DFT results

Within r2SCAN, the recoil ejection of Si(OH) from the surface of 4H-SiC(0001), with one OH on each top Si atom (kick along the outward normal to the group Si(OH) as a whole, which has 3 Si-C bonds to the surface and whose Si lies 2.06 Å below the highest atom, 0.98 nm² cell at 0 K) (remark: not checked against measurements) is found to have an energy to remove a neutral Si(OH) fragment to infinity without any relaxation of 10.14 eV.
The recoil ejection of F from the surface of surface of amorphous HfO$_{2}$, initially bare, where 0.8 O per nm² are each replaced by 2 F (kick along the outward normal to the F atom, which has 2 F-Hf bonds to the surface and lies 0.57 Å below the highest atom, 1.19 nm² cell at 0 K) was studied in HSE06 on r2SCAN geometries (remark: not checked against measurements; a learned potential made the glass), where its unrelaxed removal energy of neutral F (all atoms fixed) equals 7.26 eV.
Within r2SCAN, the recoil ejection of H from the surface of clean Ge(100)-p(2×2) buckled-dimer surface after addition of 4.7 HCl per nm² (kick along the outward normal to the H atom, which has 1 H-Ge bond to the surface and lies 0.50 Å below the highest atom, 1.28 nm² cell at 0 K) (remark: this method missed its lab check on differences between elements' cohesive energies) is found to have an unrelaxed removal energy of neutral H (all atoms fixed) of 3.25 eV.
Within RPBE on r2SCAN geometries, the recoil ejection of CuH from the surface of H/Cu(111) at a coverage of 4.6 atoms/nm² (kick along the outward normal to the group CuH as a whole with ligands that it shared with its neighbours, which has 9 Cu-Cu, 1 Cu-H and 2 H-Cu bonds to the surface and whose Cu lies 0.91 Å below the highest atom, 0.66 nm² cell at 0 K) (remark: the same calculation in r2SCAN missed its lab check on differences between elements' cohesive energies) is found to have an energy to remove a neutral CuH fragment to infinity without any relaxation of 3.59 eV.
Within HSE06 on r2SCAN geometries, the recoil ejection of AlF from the surface of AlN(0001) with three F for every four top Al atoms (kick along the outward normal to the group AlF as a whole with ligands that it shared with its neighbours, which has 3 Al-N and 1 F-Al bonds to the surface and whose Al lies 1.81 Å below the highest atom, 1.00 nm² cell at 0 K) (remark: not checked against measurements) is found to have an energy to remove a neutral AlF fragment to infinity without any relaxation of 9.99 eV.
The recoil ejection of AlO from the surface of O/Al(110) at a coverage of 2.2 atoms/nm² (kick along the outward normal to the group AlO as a whole with ligands that it shared with its neighbours, which has 6 Al-Al, 1 Al-O and 2 O-Al bonds to the surface and whose Al lies 1.29 Å below the highest atom, 0.90 nm² cell at 0 K) was studied in PBEsol on r2SCAN geometries (remark: the same calculation in r2SCAN missed its lab check on differences between elements' cohesive energies), where its energy to remove a neutral AlO fragment to infinity without any relaxation equals 7.36 eV.
The recoil ejection of F from the surface of fluorinated wurtzite ZnO(0001), with 5.6 bridging F per nm² (kick along the outward normal to the F atom, which has 3 F-Zn bonds to the surface and lies 0.01 Å below the highest atom, 1.08 nm² cell at 0 K) was studied in r2SCAN (remark: not checked against measurements; not converged with the k-mesh), where its unrelaxed removal energy of neutral F (all atoms fixed) equals 5.42 eV.
Within HSE06 on r2SCAN geometries, the recoil ejection of Mg from the surface of MgO(100) slab, bare before O was replaced by 2 Cl at 2.8 per nm² (kick along the outward normal to the Mg atom, which has 1 Mg-O and 3 Mg-Cl bonds to the surface and lies 0.40 Å below the highest atom, 1.41 nm² cell at 0 K) (remark: not checked against measurements) is found to have an unrelaxed removal energy of neutral Mg (all atoms fixed) of 9.92 eV.
Within r2SCAN+rVV10 on r2SCAN geometries, the recoil ejection of ZnBr from the surface of surface of amorphous InGaZnO$_{4}$, initially bare, where 0.9 O per nm² are each replaced by 2 Br (kick along the outward normal to the group ZnBr as a whole with ligands that it shared with its neighbours, which has 2 Zn-O, 1 Zn-Br and 1 Br-Zn bonds to the surface and whose Zn lies 1.53 Å below the highest atom, 1.16 nm² cell at 0 K) (remark: not checked against measurements; a learned potential made the glass) is found to have an energy to remove a neutral ZnBr fragment to infinity without any relaxation of 6.91 eV.
Within HSE06 on r2SCAN geometries, the recoil ejection of SiBr from the surface of H-terminated Si(111) (initially one H per surface Si) with 0.9 H atoms per nm² replaced by Br (kick along the outward normal to the group SiBr as a whole, which has 3 Si-Si bonds to the surface and whose Si lies 2.26 Å below the highest atom, 1.15 nm² cell at 0 K) (remark: the same calculation in r2SCAN missed its lab check on differences between elements' cohesive energies) is found to have an energy to remove a neutral SiBr fragment to infinity without any relaxation of 6.43 eV.
The recoil ejection of Cl from the surface of initially clean NiAl(110) with 8.7 Cl atoms added per nm² (kick along the outward normal to the Cl atom, which has 1 Cl-Ni and 2 Cl-Al bonds to the surface and is outermost, 0.92 nm² cell at 0 K) was studied in r2SCAN+rVV10 on r2SCAN geometries (remark: not checked against measurements), where its unrelaxed removal energy of neutral Cl (all atoms fixed) equals 3.78 eV.
The recoil ejection of SiF(OH) from the surface of a-SiO$_{2}$ with free OH (reconstructed) + 0.7 HF nm⁻² (kick along the outward normal to the group SiF(OH) as a whole, which has 2 Si-O bonds to the surface and whose Si lies 1.39 Å below the highest atom, 1.45 nm² cell at 0 K) was studied in HSE06 on r2SCAN geometries (remark: not checked against measurements; a learned potential made the glass), where its energy to remove a neutral SiF(OH) fragment to infinity without any relaxation equals 10.80 eV.
Within r2SCAN, the recoil ejection of N from the surface of bare cubic TaN(100) (kick 50° from the outward normal at a random open azimuth to the N atom, which has 5 N-Ta bonds to the surface and is outermost, 0.77 nm² cell at 0 K) (remark: not checked against measurements; r2SCAN probably overstates the slab's magnetism) is found to have an unrelaxed removal energy of neutral N (all atoms fixed) of 7.42 eV.
The recoil ejection of Ru from the surface of clean (10$\bar{1}$0)-oriented ruthenium surface (kick along the outward normal to the Ru atom, which has 10 Ru-Ru bonds to the surface and lies 0.68 Å below the highest atom, 0.92 nm² cell at 0 K) was studied in r2SCAN+rVV10 on r2SCAN geometries (remark: the same calculation in r2SCAN missed its lab check on differences between elements' cohesive energies; r2SCAN probably overstates the slab's magnetism), where its unrelaxed removal energy of neutral Ru (all atoms fixed) equals 8.62 eV.
The recoil ejection of In from the surface of bare bixbyite In2O3(111) (kick along the outward normal to the In atom, which has 5 In-O bonds to the surface and lies 0.87 Å below the highest atom, 1.78 nm² cell at 0 K) was studied in r2SCAN+rVV10 on r2SCAN geometries (remark: not checked against measurements), where its unrelaxed removal energy of neutral In (all atoms fixed) equals 12.22 eV.
The recoil ejection of H from the surface of H/Si$_{0.5}$Ge$_{0.5}$(100)-(2×1) (1 H per dimer atom) + HF (3.3 nm⁻²) (kick along the outward normal to the H atom, which has 1 H-Ge bond to the surface and lies 1.79 Å below the highest atom, 1.22 nm² cell at 0 K) was studied in PBEsol on r2SCAN geometries (remark: not checked against measurements), where its unrelaxed removal energy of neutral H (all atoms fixed) equals 3.19 eV.
Within HSE06 on r2SCAN geometries, the recoil ejection of GaF from the surface of GaN (10$\bar{1}$0) bearing one F on every topmost Ga atom and one H on every topmost N atom (kick along the outward normal to the group GaF as a whole, which has 3 Ga-N bonds to the surface and whose Ga lies 1.60 Å below the highest atom, 0.99 nm² cell at 0 K) (remark: not checked against measurements) is found to have an energy to remove a neutral GaF fragment to infinity without any relaxation of 6.85 eV.
The recoil ejection of F from the surface of fluorinated (0001) surface of α-Al$_{2}$O$_{3}$ with 15.3 bridging F per nm² (kick 50° from the outward normal at a random open azimuth to the F atom, which has 2 F-Al bonds to the surface and is outermost, 1.37 nm² cell at 0 K) was studied in PBEsol on r2SCAN geometries (remark: not checked against measurements), where its unrelaxed removal energy of neutral F (all atoms fixed) equals 7.97 eV.
Within RPBE on r2SCAN geometries, the recoil ejection of SiH from the surface of β-Si3N4(0001) with 6.0 Si-H and 6.0 NH per nm² (kick along the outward normal to the group SiH as a whole, which has 3 Si-N bonds to the surface and whose Si lies 1.16 Å below the highest atom, 1.50 nm² cell at 0 K) (remark: not checked against measurements) is found to have an energy to remove a neutral SiH fragment to infinity without any relaxation of 12.06 eV.
The recoil ejection of N from the surface of initially bare Mo(110), then modified (added N: 1.2 per nm²) (kick along the outward normal to the N atom, which has 4 N-Mo bonds to the surface and is outermost, 0.84 nm² cell at 0 K) was studied in PBEsol on r2SCAN geometries (remark: the same calculation in r2SCAN missed its lab check on differences between elements' cohesive energies), where its unrelaxed removal energy of neutral N (all atoms fixed) equals 7.35 eV.
Within RPBE on r2SCAN geometries, the recoil ejection of O from the surface of bare bixbyite Y2O3(111) (kick 25° from the outward normal at a random open azimuth to the O atom, which has 3 O-Y bonds to the surface and is outermost, 1.94 nm² cell at 0 K) (remark: not checked against measurements) is found to have an unrelaxed removal energy of neutral O (all atoms fixed) of 9.03 eV.
The recoil ejection of TiO from the surface of initially bare TiN(100), then modified (N replaced by O: 2.8 per nm²) (kick along the outward normal to the group TiO as a whole with ligands that it shared with its neighbours, which has 3 Ti-N, 1 Ti-O and 4 O-Ti bonds to the surface and whose Ti lies 0.22 Å below the highest atom, 0.71 nm² cell at 0 K) was studied in PBEsol on r2SCAN geometries (remark: not checked against measurements), where its energy to remove a neutral TiO fragment to infinity without any relaxation equals 12.58 eV.
Within PBEsol on r2SCAN geometries, the recoil ejection of F from the surface of rearranged form of fluorinated β-Ga2O3(010), with terminal F and bridging F (kick along the outward normal to the F atom, which has 2 F-Ga bonds to the surface and lies 0.31 Å below the highest atom, 1.37 nm² cell at 0 K) (remark: not checked against measurements) is found to have an unrelaxed removal energy of neutral F (all atoms fixed) of 6.41 eV.
The recoil ejection of AsS from the surface of GaAs(100)-(2×2), ending in As-S pairs (kick along the outward normal to the group AsS as a whole with ligands that it shared with its neighbours, which has 2 As-Ga and 2 S-Ga bonds to the surface and whose As is outermost, 1.28 nm² cell at 0 K) was studied in HSE06 on r2SCAN geometries (remark: not checked against measurements), where its energy to remove a neutral AsS fragment to infinity without any relaxation equals 7.18 eV.